DFT results

r²SCAN+rVV10 gives a surface O atom (bonded to Si, and to In of the adsorbate; accepting an H bond from O; level with the adsorbate-free surface's top heavy atom) beside the adsorbed product of the step O-H* + InMe3 → O-InMe2* + CH4 on alpha-quartz SiO2(0001) bearing 9.7 geminal silanol groups per square nanometer (adsorbed at an areal density of 0.70/nm²) (remark: the product may have lower forms) a bond length d(O-Si) of 1.60 Å, a surface–adsorbate O–In bond length of 2.12 Å and a r(H···A) as hydrogen-bond acceptor from O–H of 1.60 Å.